DFT results

α-cristobalite SiO<sub>2</sub>(101) with single silanols (one OH per surface Si) at 4.9 per nm², reaction O-Hf(C5H5)2Me* + H2O → O-Hf(C5H5)2(OH)* + CH4 (co-reactant's ligand exchange; following O-H* + HfCp2Me2 → O-Hf(C5H5)2Me* + CH4; the grafted Hf is bonded to one O of the surface), surface supercell of 1.63 nm² by transition-state theory on rev-vdW-DF2//r²SCAN+rVV10 (remark: r2SCAN+rVV10 missed its lab check on barriers; the saddle may be that of another motion) → lg(k/s⁻¹), adsorbed state → TS, at 300 °C 4.9, lg(k/s⁻¹), adsorbed state → TS, at 400 °C 6.0
atomic Si adsorbed on Ni/Si-terminated NiSi(111) precovered with 13.0 O per nm², 1.16 nm² cell by rev-vdW-DF2 (remark: the surface itself rearranges; the layer rearranges into a lower form than its reference; the layer has a lower arrangement that the search missed; may include a further rebuilding of the surface) → nearest-neighbour Si_ads–Ni_surf distance 2.16 Å, shortest adsorbate-surface Si-Si bond length 2.65 Å
O<sub>3</sub> adsorbate on β-phase Si<sub>3</sub>N<sub>4</sub>(0001) with 6.0 Si-H and 6.0 NH nm⁻², coverage 0.67 per nm², reacted: split into OH (with H from the surface, on Si), O (on Si) and O (on N), 2 O-O bonds opened by HSE06-D3//r²SCAN+rVV10 (remark: not checked against measurements; other products may be lower) → E<sub>ads</sub> for reactive adsorption from the gas phase (negative if exothermic) -4.25 eV
HfO<sub>2</sub>/SiO<sub>2</sub> gate stack on Si(001), Si atom (bonded to 4 Si at 2.36 to 2.38 Å; 5.6 Å from the defect's centre; 1.7 Å into the Si from the Si/SiO2 interface at the channel's upper face) at interstitial H (charge 0; spin moment 1 μB; 1.4 Å into the amorphous SiO2 from the Si/SiO2 interface at the channel's upper face) in a stack by r²SCAN ΔSCF on HSE06 geometries (remark: atoms' shifts narrowly missed their lab check; one small model of the interface; the mean of any spin-split line; the frozen core made Si's shifts 12% too large in test molecules) → ΔE<sub>B</sub>(Si 2p) referenced to the mean E<sub>B</sub> inside the Si without the defect -0.08 eV